the B_Si substitutional defect at the (101) twin boundary in MnP-type NiSi (most stable site, one solute atom per 1.01 nm²) was studied in DFT-r2SCAN, where its distance between the boron solute and its closest nickel neighbor equals 2.07 Å, its distance between the boron solute and its closest silicon neighbor equals 2.54 Å, its Bader charge on the B solute atom equals -0.19 e and its Voronoi volume of the B solute equals 10.5 Å^3.